Calculated properties

With HSE06 hybrid DFT, we obtain for hexagonal LiClF<sub>2</sub> [P6<sub>3</sub>/mmc, #194] a V/N of 13.5 Å³/atom.